First-principles data

Within DFT-HSE06, the (100) surface plane of HfAu4Ga [Cmmm] (t_film = 7.3 Å) is found to have an electronic density of states near the Fermi level (within about 0.2 eV) of 0.398 states/eV per atom.
A (100) film of Ba2MgF6 (~8 Å thick, indexed on the ordered crystal's axes, outermost F replaced by Br) was studied in DFT-PBEsol, where its average nearest-neighbor distance equals 2.264 Å, its geometric thickness (center to center of the outermost atoms) equals 8.608 Å and its minimum distance d_min from a substitution site to any atom in the rest of the slab equals 3.064 Å.